Calculated properties

the aqueous cleavage of the Si-Si bond of SiF3-Si(OH)3 (a cluster model of silicon) by OH⁻, 3 further explicit waters, etchant at 1 mol/L, associative path
functional: PBE0-D3(BJ)/SMD//B3LYP-D4
remark: this method missed its lab check; the change with temperature is unreliable
log10 of the Eyring rate constant per bond (s⁻¹) at 80 °C and 1 M etchant: -0.8

the aqueous oxidation of the Ge-Si bond of GeH2(SiH3)-SiH3 (a cluster model of SiGe) by H2O2, no further explicit waters, etchant at 1 mol/L, one-step oxidation
functional: ωB97M-V/C-PCM//B3LYP-D4
remark: this method missed its lab check; the change with temperature is unreliable; ωB97M-V's barriers for Ge and SiGe are far above those from measured etch rates
log10 of the Eyring rate constant per bond (s⁻¹) at 80 °C and 1 M etchant: -13.2